{"formula": "Ag2(SH)Cl", "sg": "P4mm, No. 99", "xc": "r2SCAN+rVV10", "nearest-neighbour bond length d(H–S) [angstrom]": 1.34, "nearest-neighbour bond length d(Ag–S) [angstrom]": 2.49, "nearest-neighbour bond length d(Ag–Cl) [angstrom]": 2.88}
{"formula": "CsFeNpS3", "sg": "Cmcm, No. 63", "xc": "r2SCAN+rVV10", "Fe magnetic moment [Bohr magnetons]": 3.17, "Np magnetic moment [Bohr magnetons]": -3.39}
{"formula": "CaBiSc2O6", "sg": "R3, No. 146", "xc": "DFT (r2SCAN)", "m_h* (ab plane) [m_e]": 6.9, "c-axis hole effective mass [m_e]": 36}
{"formula": "CoAl5", "sg": "Pmma, No. 51", "xc": "DFT (r2SCAN)", "nearest-neighbour bond length d(Co–Al) [angstrom]": 2.34}
{"formula": "La2PdPt3Ge4", "sg": "P-4m2, No. 115", "xc": "DFT (r2SCAN)", "ħω_p [eV]": 4.29, "v_F,rms [×10⁵ m/s]": 5.29, "ρλ [×10⁻¹⁶ Ω m²]": 14.8, "smallest principal plasma frequency [eV]": 2.07, "largest intraband plasma frequency [eV]": 5.05, "product of resistivity and electron mean free path along the most favourable axis [×10⁻¹⁶ Ω m²]": 10.8}
{"formula": "La2RuSn2", "sg": "C2/m, No. 12", "xc": "DFT (r2SCAN)", "ħω_p [eV]": 1.70, "v_F,rms [×10⁵ m/s]": 2.13, "ρλ [×10⁻¹⁶ Ω m²]": 40.0, "smallest principal plasma frequency [eV]": 1.37, "largest intraband plasma frequency [eV]": 1.85, "product of resistivity and electron mean free path along the most favourable axis [×10⁻¹⁶ Ω m²]": 34.0}
{"formula": "Ti2MoB2", "sg": "P4/mbm, No. 127", "xc": "DFT (r2SCAN)", "n(Ti 3d) per atom summed over filled states": 2.8, "E_F-referenced center of mass of the occupied Ti 3d partial DOS [eV]": -1.80, "n(Mo 4d) per atom summed over filled states": 5.2, "E_F-referenced center of mass of the occupied Mo 4d partial DOS [eV]": -1.92, "n(B 2p) per atom summed over filled states": 2.6, "E_F-referenced center of mass of the occupied B 2p partial DOS [eV]": -2.84}
{"formula": "YZnGa2Al", "sg": "I-4m2, No. 119", "xc": "DFT (r2SCAN)", "Im ε_inter at ħω = 3 eV": 18, "Im ε_inter at ħω = 5 eV": 7.8}
{"formula": "Tl3Pm2ErTe6", "sg": "C2/m", "xc": "hybrid DFT (HSE06)", "remark": "4f levels left out", "theoretical minimum direct energy gap [eV]": 1.66, "theoretical E_g (with SOC) [eV]": 0.81, "theoretical E_g^dir (with SOC) [eV]": 1.45}
{"formula": "Li2RhIn", "sg": "F-43m", "xc": "DFT (r2SCAN)", "⟨V_Bader⟩(Li) [Å^3]": 3.5, "⟨V_Bader⟩(Rh) [Å^3]": 29.2, "⟨V_Bader⟩(In) [Å^3]": 25.3}
{"formula": "C22H24La2O16", "sg": "P-1", "xc": "r2SCAN+rVV10", "n(C 2p) per atom summed over filled states": 2.6, "C 2p-band center vs. VBM (occupied states) [eV]": -4.44, "n(O 2p) per atom summed over filled states": 4.7, "O 2p-band center vs. VBM (occupied states) [eV]": -3.08}
{"formula": "V5Mo", "sg": "P-3m1, No. 164", "xc": "DFT (r2SCAN)", "⟨V_Bader⟩(V) [Å^3]": 12.6, "⟨V_Bader⟩(Mo) [Å^3]": 19.6}